## ligand redistribution Rh(CH2CHCH2)3(g) + BH3(g) → RhH(CH2CHCH2)2(g) + BH2CH2CHCH2(g)
ωB97M-V//ωB97X-D3(BJ) results
remark: not checked against measurements; a lower saddle may exist
enthalpy of the singlet transition state for step 1 of 2 relative to the separated reactants at 298 K: 8.7 kJ/mol